Calculated properties

* amorphous SiO2 with 4.1 OH/nm², band of the antisymmetric Si-O stretch of O bonded to two Si (mixed with the O-C stretch of CH3 bonded to O; one mode per cell) at the reacting site after the step O-H* + Si(nPr)(OMe)3 → O-Si(OMe)3* + C3H8, 1.5 nm² cell: r2SCAN+rVV10 (remark: one small patch, and a learned potential made the glass; the product may have lower forms) mean internuclear distance r of the bonds taking part in the stretch 1.615 Å, longitudinal interatomic force constant (Cartesian IFC) of the bond 26.3 eV/Å², assigned motion's contribution to the vibrational band 75 %